DFT results

compound & symmetry & case & functional & remark & result \\
\hline
4H-SiC & P63mc & interstitial S, in the lowest form on its migration path & HSE06 & a rival form or path lies close; not checked against measurements & lowest principal elastic dipole moment at charge 0 (positive sign: defect expands the lattice) 11.5 eV; median of the three elastic dipole tensor eigenvalues for the defect with charge 0 (positive when the crystal tends to expand) 22.3 eV; P1 in the 0 charge state (elastic dipole principal values ordered P1 ≥ P2 ≥ P3, positive for dilatation of the crystal) 43.7 eV \\
monoclinic HfO₂ & - & F_O–F_O center, most stable geometry for each charge state & DD-r2SCAN & the supercell may bias an open shell's anisotropy; not checked against measurements & algebraically smallest eigenvalue of Pij, the elastic dipole tensor, in the -1 charge state with EF at the valence-band edge (positive if the crystal expands) -6.4 eV; middle of the three eigenvalues of the elastic dipole P, charge state q = -1, Fermi level pinned at the VBM, P > 0 for expansion 2.0 eV; most positive principal value of the elastic dipole tensor for charge state -1, Fermi level pinned at the VBM (positive for an expansive defect) 3.3 eV \\